Simulation summary

Na₂BSO₄F₃ [P1̄, #2] was studied in r²SCAN, where its hole mass (at 9° from a) equals 32 m_e.
Within r²SCAN+rVV10, NpH₂Br₆ [Pnnm, #58] is found to have a hole mass (along b) of 4.5 m_e and a hole mass (along a) of 16 m_e.